crystal, symmetry, method, effective isotropic shear modulus μ [GPa], isotropic modulus of elasticity E [GPa], polycrystalline Poisson's ratio ν, stiffness matrix element C11 [GPa], stiffness matrix element C12 [GPa], stiffness matrix element C13 [GPa], lab value
MgCu2, Fd-3m, PBE+D3, 45.5, 120, 0.315, 154, 84.4, 84.4, "shear modulus = 36 GPa (Voigt average from measured stiffnesses), C11 = 125 GPa, C12 = 71.7 GPa"